LDA predicts that ordered In<sub>0.5</sub>Sc<sub>0.5</sub>N in P3m1 has an average electron effective mass of 0.21 m_e.
PBEsol gives SnGe<sub>3</sub>Si<sub>2</sub>N<sub>8</sub> in Pm (+4.5% shear deformation between [001] and [010]) an average electron effective mass of 0.30 m_e.
PBEsol gives SnSi2GeO8 in P-1 an average electron effective mass of 0.31 m_e.
r²SCAN predicts that Li2VNbO6 in P4/m (remark: doubtful) has an average electron effective mass of 0.54 m_e.
PBEsol gives TiSi<sub>6</sub>C<sub>7</sub> in R3m ((0001)-plane biaxial strain: +1.5%, cell clamped out of plane) an average electron effective mass of 1.02 m_e.
r²SCAN gives CdSnMgO3 in P4mm an average electron effective mass of 0.38 m_e.
PBE predicts that a two-dimensional (2D) nanosheet of Ge<sub>2</sub>PBr (uniaxial ε = +1.2% along the shortest lattice translation) has an average electron effective mass of 0.17 m_e.
r²SCAN predicts that Li<sub>6</sub>SbBi in R-3m ((0001)-plane biaxial strain: +1%, cell clamped out of plane) has an average electron effective mass of 0.35 m_e.
PBEsol gives ordered Ge<sub>1.5</sub>Sn<sub>1.5</sub>N<sub>4</sub> in R-3m ((11-20)-plane biaxial strain: -1%) an average electron effective mass of 0.16 m_e.
GLLB-SC predicts that SiWO<sub>5</sub> in Pm ((001)-plane biaxial strain: +1.5%, cell clamped out of plane) (remark: doubtful) has an average electron effective mass of 1.51 m_e.
LDA predicts that GaSbO<sub>4</sub> in P3<sub>1</sub>21 has an average electron effective mass of 0.32 m_e.
r²SCAN gives ordered Sn<sub>0.75</sub>Ge<sub>0.25</sub>O in P2<sub>1</sub> ((010)-plane biaxial strain: -2%) an average electron effective mass of 0.34 m_e.
PBEsol gives Ga2B3P5 in Imm2 (-2.4% uniaxial strain along [001]) an average electron effective mass of 0.29 m_e.
PBE+D3(BJ) predicts that ScBN<sub>2</sub> in R3 (in the unit cell of AlBN<sub>2</sub>) has an average electron effective mass of 0.35 m_e.
PBEsol+U gives CuAlAsCl in R3m ((0001)-plane biaxial strain: +2.4%, cell clamped out of plane) an average electron effective mass of 0.19 m_e.
PBEsol predicts that CdSiAs<sub>2</sub> in I-42d (in the unit cell of ZnSiAs<sub>2</sub>) has an average electron effective mass of 0.31 m_e.
LDA gives a sheet of PbSnO2 (+1.6% biaxial strain in its plane) an average electron effective mass of 0.53 m_e.
r2SCAN+rVV10 predicts that Na<sub>3</sub>SbO<sub>4</sub> in P-43n has an average electron effective mass of 0.42 m_e.
rVV10 predicts that GeBi<sub>2</sub>Sb<sub>2</sub>Te<sub>7</sub> in P-3m1 (remark: doubtful: the gap is so narrow that the bands may be inverted) has an average electron effective mass of 0.10 m_e.
PBEsol gives Sc<sub>2</sub>InGa<sub>3</sub>N<sub>6</sub> in Pm ((010)-plane biaxial strain: -1.5%) an average electron effective mass of 0.22 m_e.
vdW-DF-cx gives ordered Ge<sub>0.5</sub>Si<sub>0.5</sub>C in P-6m2 (ε_[0001] = -1%, uniaxial) an average electron effective mass of 0.37 m_e.
r²SCAN predicts that KLaTi<sub>2</sub>O<sub>6</sub> in Pmm2 has an average electron effective mass of 0.66 m_e.
PBE predicts that HfGeO4 in P-4m2 has an average electron effective mass of 0.24 m_e.
r²SCAN predicts that Pb<sub>2</sub>SnTiO<sub>6</sub> in R3m has an average electron effective mass of 1.02 m_e.
PBE+D3+SOC predicts that Mg2PI in P3m1 has an average electron effective mass of 0.34 m_e.
PBE gives Cd<sub>2</sub>ZnS<sub>3</sub> in Imm2 an average electron effective mass of 0.13 m_e.
PBE gives GeSi<sub>2</sub>N<sub>4</sub> in Pm (+1.5% strain along [100], no Poisson relaxation) an average electron effective mass of 0.39 m_e.
In the lab, unstrained WO3 (P21/c) shows an electron mass of 0.9 m_e (298 K, approximate value). PBEsol gives tetragonal WO<sub>3</sub> in P4/ncc ((001)-plane biaxial strain: +2.4%) (remark: doubtful) an average electron effective mass of 0.24 m_e.
PBE predicts that Cd4SnS6 in Cc has an average electron effective mass of 0.17 m_e.
r²SCAN gives Sc<sub>2</sub>GaAl<sub>2</sub>N<sub>5</sub> in R-3m an average electron effective mass of 0.43 m_e.
PBEsol+D3(BJ) gives a two-dimensional (2D) nanosheet of Sb<sub>2</sub>Te<sub>3</sub> (strained +1.5% along both in-plane axes) an average electron effective mass of 0.09 m_e.
PBEsol gives YAl2N3 in Cmc21 an average electron effective mass of 0.59 m_e.